First-principles data

Task: estimate the r²SCAN on r²SCAN+rVV10 geometries result for the adsorbed product of the step O-H* + ZnEt2 → O-ZnEt* + C2H6 on OH/H-terminated Ge(100)-(2×1) (one of each per dimer, all OH on the same side of the dimer row) (surface coverage 0.78 nm⁻²) (remark: the product may have lower forms).
Answer: adsorbate-induced VL shift vs. the surface before adsorption -0.07 eV

Q: What does r²SCAN-D4//ωB97X-D3(BJ) give for the gas-phase abstraction Ru(Me-amd)2(CO)2 + CH3 → Ru(CH3NC(CH3)NCH2)(Me-amd)(CO)2 + CH4 (Me-amd: N,N'-dimethylacetamidinate) (remark: the same calculation in ωB97M-V missed its lab check on activation energies)?
A: The ΔH‡ (298 K, doublet path, vs. separated reactants) is 10.4 kJ mol⁻¹.

Task: estimate the r²SCAN+rVV10 result for an F atom (bonded to Ti, and to Al of the surface; one of 3 alike) of intact adsorbed TiF4 on bare alpha-Al2O3 (0001) (surface coverage 0.73 nm⁻²) (remark: partly dissociated, with a bond stretched by over 18%).
Answer: F–Ti bond length 2.08 Å, adsorbate–surface F–Al bond length 1.75 Å and Δz above the uppermost heavy atom of the adsorbate-free surface 1.9 Å

Task: estimate the DFT-r2SCAN result for the Cl-O pair (Cl off-centre on a vacant Al site and interstitial O) in CuAl2 (I4/mcm) (θ phase structure, 96-site supercell, 4.26 Å apart, sharing no host neighbours, Cl beside 3 Al, O beside 4 Al) (remark: not checked against measurements; the lone Cl has another site of nearly the same energy; may include binding to the vacancy beside Cl).
Answer: binding energy E_b (positive values indicate an attractive interaction) 0.189 eV

Task: estimate the DFT-r2SCAN result for the tetragonal polymorph of HfO2 (P42/nmc) with titanium replacing 12.5% of the host cations (epitaxially strained to the (111) plane of the polar phase at -2% biaxial strain, in its own lowest-energy orientation, single Hf28Ti4O64 SQS) (remark: the same calculation in r2SCAN+rVV10 missed its lab check; the tetragonal cell is distorted, and is tetragonal only on average).
Answer: ΔE vs. polar Pca21 film 7.1 meV per formula unit

Q: What does DFT-HSE06 give for an O vacancy with added H near the interface of amorphous La2O3 on amorphous HfO2 (0.5 Å into the amorphous HfO2 from interface 1) (remark: one site in one model; the glass itself may hold the carrier; this method missed its lab check)?
A: The E_t − E_v (+1/-1), a-La2O3 is 4.24 eV.

Task: estimate the r²SCAN on r²SCAN+rVV10 geometries result for a Hf atom (bonded to 3 N and 5 C, and to O of the surface) of intact adsorbed HfCp(NMe2)3 on adsorbate-free hexagonal La2O3(0001) (surface coverage 0.83 nm⁻²).
Answer: ground-state QTAIM charge of Hf 2.37 e

Task: estimate the r²SCAN with semicore states result for a Ga atom (bonded to 4 O at 1.78 to 1.87 Å) in Ga-Zn-O in the amorphous phase (Ga:Zn at. ratio 2:1) (quenched sample no. 8, free of defects) (remark: such values missed their lab check; a learned potential made the glass).
Answer: ⁷¹Ga quadrupole coupling constant (C_Q) 16.0 MHz

Task: estimate the PBEsol + Landauer transport result for the N-terminated rock-salt TaN(111) / CsCl-type NiAl(110) junction (bottom-to-top order, 11:8 surface-cell match, maximum strain 1.8%, 8° twist between close-packed rows of successive crystals) (remark: the same calculation in r2SCAN missed its lab check on sharp joins of pure metals; an idealized interface; a form of nearly equal energy has another resistance; a layer is distorted or partly rebuilt; this functional has a lower form).
Answer: resistance-area product 5.42 fΩ m² and specific Landauer conductance (per unit area) 0.1613 ×10¹⁵ S/m²

Q: What does DFT-HSE06 give for P incorporated on the Be sublattice in wurtzite BeO (P63mc, hexagonal)?
A: The q_min (lowest stable charge state) is -5 e.

Task: estimate the rev-vdW-DF2 result for atomic S on the Pd(100) surface (1.6 S atoms/nm², most stable site).
Answer: maximum displacement of the host atoms 0.08 Å and host strain energy E_strain 0.08 eV

Task: estimate the r²SCAN+rVV10 result for a C atom (in C4MoO4; bonded to O and Mo, and to 3 Ti of the surface; one of 3 alike) of reacted Mo(CO)6 (split into C4MoO4 (on Ti), C (on Ti), O (on Ti) and CO (on Ti)) on bare Ti(0001) (coverage 0.84 per nm²) (remark: other products may be lower).
Answer: C–O bond length 1.42 Å, C–Mo bond length 2.11 Å, closest C–Ti contact distance to the surface 2.09 Å, distance from C to the farthest surface Ti atom bonded to it 2.16 Å and Δz above the uppermost heavy atom of the adsorbate-free surface 1.3 Å

Q: What does DD-PBE0 on HSE06 geometries give for Na on Zn's site next to S on O's site in wurtzite ZnO (P63mc) (charge 0, spin 1/2, about C3v symmetry, nucleus: S with 3 Zn at 2.28 Å and 1 Na at 2.60 Å, part of the defect and with the most spin) (remark: this charge is never the stable one)?
A: The ³³S quadrupolar coupling constant C_Q is -34.2 MHz and the integrated spin magnetization in the atom's Voronoi volume is 0.636 electrons.

Q: What does DFT-r2SCAN give for Ge-substituted InAlP2 (P-4m2, 12.5% of the In sublattice, dopant concentration 1.4×10²¹ cm⁻³) (neutral dopants periodically arranged in the ordered alloy, cell fixed to the undoped r2SCAN one, site point group -42m) (remark: not checked against measurements)?
A: The average bond length around Ge is 2.461 Å, the distance of Ge from the ideal lattice position is 0.00 Å, the total magnetization per dopant atom is 0.89 μB and the mean bond distance between the atom to be replaced and its first neighbours in the perfect host crystal is 2.538 Å.

Task: estimate the RPBE on r²SCAN geometries result for La incorporated on the Ru sublattice in RuSi (Pm-3m, cubic) (remark: not checked against measurements).
Answer: defect formation energy of dissolved La, chemical potentials fixed by bulk La and bulk Ru 5.50 eV

Q: What does RPBE//rev-vdW-DF2 give for the reaction MoH2Cp2* → MoH2(Cp)* + (Cp)* on Mo(110) (remark: it probably has a faster way to split)?
A: The E_TS − E(gas-phase reactant) is -2.17 eV.

Task: estimate the CCSD(T)//ωB97X-D3(BJ) result for the gas-phase dissociative ionization e⁻ + SnMe3(NSi2H6) → SnMe3 + NSi2H6⁺ (rearranged) + 2 e⁻ (remark: not checked against measurements).
Answer: thermodynamic energy threshold E_thr at 0 K 9.66 eV

Task: estimate the LAK on r²SCAN geometries result for a Ga atom (bonded to 4 O; 2.83 Å from the defect) at interstitial H (charge +1; as a hydroxyl; nearest metals Ga at 2.4 Å, Ga at 2.5 Å, Ga at 2.6 Å, Ga at 2.8 Å and Ga at 3.1 Å) in In-Ga-O in the amorphous phase (In:Ga at. ratio 1:5) (remark: such values missed their lab check; a learned potential made the glass; includes a lasting rearrangement of the glass).
Answer: ⁷¹Ga quadrupole coupling constant (C_Q) 16.8 MHz

Q: What does r²SCAN with a full core hole give for an O atom (neighbours Ga at 1.85 Å (which has 4 O), Ga at 1.85 Å (4 O), In at 2.26 Å (5 O); 2.37 Å from the defect) at an O vacancy (charge +2; the missing O was bonded to 2 Ga and 1 Zn; nearest metals Ga at 2.1 Å, Ga at 2.7 Å, Zn at 2.7 Å, Ga at 3.4 Å and Zn at 3.9 Å) in amorphous InGaZnO4 generated with a cooling rate of 270 K/ps (remark: such values missed their lab check; a learned potential made the glass)?
A: The ΔE_onset (O K-edge XAS, relative to the same atom without the defect) is 0.19 eV and the O K-edge XAS spectral centroid relative to that of the same atom in the absence of the defect is 0.16 eV.

Task: estimate the DFT-PBEsol result for the band of the Si-Cl stretch of Cl bonded to Si (one mode per cell) at the reacting site before the step Cl* + H* → HCl(g) (with one atom from each of two neighbouring top atoms that aren't dimerised (SiH-Cl and SiH-H); each site atom also has an outer H) on H/Si(001)-(2×1) (fully covered apart from the reacting sites) (2.4 nm² surface cell) (remark: not checked against measurements).
Answer: integrated IR absorption intensity per cell, polarised along the surface normal 22 km/mol

Q: What does r²SCAN on HSE06 geometries give for vanadium incorporated on the Si sublattice adjacent to S incorporated on the C sublattice in 4H-SiC (4H, charge state 0, S = 3/2, C(k) and Si(k) sites, approx. Cs symmetry)?
A: The total net spin on carbon atoms is 0.33 electrons, the total net spin on sulfur atoms is 0.08 electrons, the total net spin on silicon atoms is 0.49 electrons and the total net spin on vanadium atoms is 2.11 electrons.

Task: estimate the ωB97X-D3(BJ) result for the pre-reaction complex of the gas-phase ligand exchange ScH2Cl + AlH3 → ScH3 + AlH2Cl (multiplicity: singlet).
Answer: Al-Cl bond distance (bond that forms during the reaction) 4.51 Å and MBO(Al–Cl) for the bond formed during the reaction 0.00

Q: What does transition-state theory on r²SCAN+rVV10 give for the reaction O-Sn(NMe2)(OH)2* + H2O → O-Sn(OH)3* + HNMe2 (co-reactant's ligand exchange; following O-H* + Sn(NMe2)4 → O-Sn(NMe2)3* + HNMe2 and then O-Sn(NMe2)3* + H2O → O-Sn(NMe2)2(OH)* + HNMe2 and then O-Sn(NMe2)2(OH)* + H2O → O-Sn(NMe2)(OH)2* + HNMe2; the grafted Sn is bonded to one O of the surface) on (101) surface of α-cristobalite SiO2 with 4.9 Q³ silanols per nm² (cell area 1.63 nm²) (remark: this method missed its lab check on barriers; the products lie above the transition state)?
A: The log10 of the rate constant (s⁻¹) for reaction from the adsorbed state at 100 °C is 11.1, the log10 of the rate constant (s⁻¹) for reaction from the adsorbed state at 200 °C is 11.5, the log10 of the rate constant (s⁻¹) for reaction from the adsorbed state at 300 °C is 11.7 and the log10 of the rate constant (s⁻¹) for reaction from the adsorbed state at 400 °C is 11.9.

Task: estimate the r²SCAN ΔSCF result for an O atom (neighbours Ga at 1.81 Å (which has 4 O), Zn at 1.95 Å (4 O), Zn at 1.95 Å (4 O); 3.18 Å from the defect) at an O vacancy holding one H (charge +1; as H on metal; the missing O was bonded to 1 Ga and 3 Zn; nearest metals Zn at 1.7 Å, Zn at 2.1 Å, Zn at 2.2 Å, Ga at 3.0 Å and Zn at 3.4 Å) in Ga-Zn-O in the amorphous phase (Ga:Zn at. ratio 1:5) (remark: not checked against measurements; a learned potential made the glass; without the cell's charged background, about 0.2 eV higher per unit of positive charge).
Answer: ΔE_B(O 1s) with respect to the pristine-film O average -0.36 eV